Relaxed structures from a DFT study of these cases:
- perovskite BaTiO3 with 6 La for Ba and 6 Al for Ti in 8 formula units; one quasi-random cell, stress-free
- perovskite LaAlO3; stress-free

They can include metastable forms, forms that only their symmetry keeps from distorting, and reference structures, such as a clean host or a free molecule. Many lattices were held, and may come from another functional. Learned potentials proposed many of the starting structures, and made any amorphous part.

A crystal, started in the perovskite structure (Al3BaLa3TiO12), relaxed in PBEsol with the lattice free:
{"group": "Ama2", "cell": {"a": 7.644, "b": 10.862, "c": 10.834}, "sites": [["Al", "4a", 0, 0, 0.7497], ["Al", "8c", 0.0002, 0.2518, 0.0006], ["Ba", "4b", 0.25, 0, 0.9966], ["La", "4b", 0.25, 0.2402, 0.7526], ["La", "4b", 0.25, 0.2594, 0.2484], ["La", "4b", 0.25, 0.4984, 0.0067], ["O", "4b", 0.25, 0.0056, 0.7436], ["O", "4b", 0.25, 0.0283, 0.2585], ["O", "4b", 0.25, 0.2291, 0.491], ["O", "4b", 0.25, 0.2446, 0.0111], ["O", "8c", 0.0045, 0.3672, 0.3679], ["O", "8c", 0.0056, 0.3771, 0.1242], ["O", "8c", 0.0209, 0.3679, 0.6313], ["O", "8c", 0.0294, 0.3768, 0.8788], ["Ti", "4a", 0, 0, 0.2515]]}

A crystal, started in the perovskite structure (Al3BaLa3TiO12), relaxed in r2SCAN+rVV10 with the lattice free:
{"group": "Ama2", "cell": {"a": 7.666, "b": 10.866, "c": 10.847}, "sites": [["Al", "4a", 0, 0, 0.7496], ["Al", "8c", 0.0002, 0.2518, 0.0007], ["Ba", "4b", 0.25, 0.5, 0.4967], ["La", "4b", 0.25, 0.2406, 0.7522], ["La", "4b", 0.25, 0.2585, 0.2494], ["La", "4b", 0.25, 0.4988, 0.0067], ["O", "4b", 0.25, 0.0037, 0.7436], ["O", "4b", 0.25, 0.0205, 0.258], ["O", "4b", 0.25, 0.2332, 0.4939], ["O", "4b", 0.25, 0.2488, 0.0081], ["O", "8c", 0.0029, 0.3676, 0.3681], ["O", "8c", 0.0036, 0.3771, 0.1244], ["O", "8c", 0.0146, 0.3675, 0.6309], ["O", "8c", 0.0206, 0.3763, 0.8789], ["Ti", "4a", 0, 0, 0.2514]]}

A crystal, started in the perovskite structure (Al3BaLa3TiO12), relaxed in LDA with the lattice free:
{"group": "Ama2", "cell": {"a": 7.586, "b": 10.773, "c": 10.745}, "sites": [["Al", "4a", 0, 0, 0.7498], ["Al", "8c", 0.0001, 0.2516, 0.0006], ["Ba", "4b", 0.25, 0, 0.9966], ["La", "4b", 0.25, 0.2403, 0.7523], ["La", "4b", 0.25, 0.2589, 0.2487], ["La", "4b", 0.25, 0.4985, 0.0065], ["O", "4b", 0.25, 0.0048, 0.7437], ["O", "4b", 0.25, 0.0264, 0.2586], ["O", "4b", 0.25, 0.2304, 0.4917], ["O", "4b", 0.25, 0.2457, 0.0104], ["O", "8c", 0.0039, 0.3674, 0.3681], ["O", "8c", 0.0048, 0.377, 0.1243], ["O", "8c", 0.0192, 0.3678, 0.6311], ["O", "8c", 0.0271, 0.3765, 0.8788], ["Ti", "4a", 0, 0, 0.2514]]}
